Computed values

α-cristobalite SiO2(101) with 4.9 NH2 per nm²; r2SCAN+rVV10 (remark: the surface is metastable, as it has a lower form; a thin slab's edges, which may be those of its other face); valence band edge position vs. vacuum -5.94 eV
monolayer 1T-PtSe2; r2SCAN+rVV10 (remark: a thin slab's edges, which may be those of its other face); valence band maximum relative to the vacuum level -5.95 eV; conduction band minimum relative to the vacuum level -4.36 eV
Si(100)-(2×1), with one F on each dimer atom; HSE06//r2SCAN+rVV10 (remark: a thin slab's edges, which may be those of its other face); valence band edge position vs. vacuum -7.05 eV; E$_{CBM}$ − E$_{vac}$ -5.41 eV
bare Ge(100), with buckled dimers (p(2×2)); HSE06//r2SCAN+rVV10 (remark: a thin slab's edges, which may be those of its other face); valence band edge position vs. vacuum -5.04 eV; E$_{CBM}$ − E$_{vac}$ -4.41 eV
GaN(0001), with NH2 on three in four of the top Ga atoms and NH3 on the rest; r2SCAN+rVV10 (remark: the slab has an unscreened polarization field; a thin slab's edges, which may be those of its other face); valence band edge position vs. vacuum -5.29 eV; E$_{CBM}$ − E$_{vac}$ -2.61 eV
free-standing monolayer 2H-WS2; dielectric-dependent range-separated hybrid r2SCAN (remark: such values missed their lab check); valence band edge position relative to vacuum -6.43 eV